Task: estimate the optB88-vdW//rev-vdW-DF2 result for the reaction hfac* → CHC(CF3)O* + CF3CO* on Ir(111) (hfac: hexafluoroacetylacetonate) (remark: not checked against measurements).
Answer: ΔrE for separately adsorbed species -0.39 eV

Q: What does RPBE ΔSCF on r²SCAN+rVV10 geometries give for a surface Co atom (bonded to 7 Si, and to I of the adsorbate; 0.4 Å below the adsorbate-free surface's top heavy atom) beside intact adsorbed HI on CoSi2(111) without adsorbates, its outer trilayer consisting of one Co plane between two Si planes (coverage 0.91 per nm²) (remark: its lab check passed, but had no case like this; at best metastable, as a reacted form is lower)?
A: The Co 2p3/2 CLS relative to the substrate component is -0.31 eV.

Task: estimate the a collision-limit estimate on CCSD(T)//PBE0-D3(BJ) result for the gas-phase reaction Fe(C2H4)(CO)4 → Fe(CO)4 + C2H4 (remark: not checked against measurements; a ground state's spin is unsure; a large T1 diagnostic).
Answer: upper limit of log10 k∞ (k∞ in s⁻¹) at 200 °C 2.1, upper limit of log10 k∞ (k∞ in s⁻¹) at 300 °C 5.2 and upper limit of log10 k∞ (k∞ in s⁻¹) at 400 °C 7.3

Task: estimate the PBEsol result for rutile TiO2 with 1 Mg for Ti and 2 Ta for Ti in 8 formula units (lowest arrangement found, stress-free, space group Imm2, the ideal rutile cell's axes a ≤ b, single domain at 0 K and fixed strain) (remark: the same calculation in r2SCAN+rVV10 missed its lab check; a very soft mode makes the permittivity uncertain along one axis; functionals disagree on how polar it is; the cell is polar, so this may be a frozen ferroelectric's response; undoped rutile TiO2 comes out much too soft).
Answer: lowest principal value of the static dielectric constant κ 74.4, intermediate principal static dielectric constant 148 and largest principal static dielectric constant 225